Calculated properties

Calculations on KCuF3 (P4/mbm) with r²SCAN yield a harmonic heat capacity per volume at 298 K by r2SCAN of 2.79 MJ/(m³·K).
With derived from harmonic phonons (r²SCAN, with PBEsol's Born charges), we obtain for Li3Cu2SbO6 (C2/c) a harmonic heat capacity per volume at 298 K by r2SCAN of 3.21 MJ/(m³·K).